## the reaction Ru(acac)3* → Ru(acac)2* + acac* on Ru/Si-terminated CsCl-type RuSi(110), acac: acetylacetonate
harmonic transition-state theory on optB88-vdW//rev-vdW-DF2 results
remark: the same calculation in rev-vdW-DF2 missed its lab check on barriers; DFT didn't follow the whole path
log10 of the forward rate constant in s⁻¹ (200 °C): 9.3
log10 of the forward rate constant in s⁻¹ (300 °C): 10.1
log10 of the forward rate constant in s⁻¹ (400 °C): 10.6
log10 of the backward rate constant in s⁻¹ (300 °C, per site at unit coverages): -3.5
log10 of the reaction probability per collision from the gas (300 °C): -1.6

## the reaction C2H2* → 2 CH* on Ir(111) precovered with 7.8 CH per nm², 1.03 nm² cell
harmonic transition-state theory on optB88-vdW//rev-vdW-DF2 results
remark: the same calculation in rev-vdW-DF2 missed its lab check on clean surfaces' barriers; the barrier may be too high, as the path starts above the reactants' lowest state
log10 of the forward rate constant in s⁻¹ (200 °C): -0.1
log10 of the forward rate constant in s⁻¹ (300 °C): 2.1
log10 of the forward rate constant in s⁻¹ (400 °C): 3.8
log10 of the backward rate constant in s⁻¹ (300 °C, per site at unit coverages): 1.6

## dissociation of adsorbed SiI(CH₃)₃ into adsorbed Si(CH₃)₃ and I on Cu(111)
harmonic transition-state theory on optB88-vdW//rev-vdW-DF2 results
remark: the same calculation in rev-vdW-DF2 missed its lab check on barriers
log10 of the forward rate constant in s⁻¹ (200 °C): 4.5
log10 of the forward rate constant in s⁻¹ (300 °C): 5.9
log10 of the forward rate constant in s⁻¹ (400 °C): 6.8
log10 of the backward rate constant in s⁻¹ (300 °C, per site at unit coverages): 0.8
log10 of the reaction probability per collision from the gas (300 °C): -3.8

## surface-mediated loss of the CH₃CH(CH₂)CH₃ ligand, Cu(CH₃CH(CH₂)CH₃)* → Cu* + CH₃CH(CH₂)CH₃*, on Al-terminated θ-CuAl₂(001)
harmonic transition-state theory on r2SCAN+rVV10//rev-vdW-DF2 results
remark: the same calculation in rev-vdW-DF2 missed its lab check on barriers
log10 of the forward rate constant in s⁻¹ (200 °C): 6.3
log10 of the forward rate constant in s⁻¹ (300 °C): 7.4
log10 of the forward rate constant in s⁻¹ (400 °C): 8.1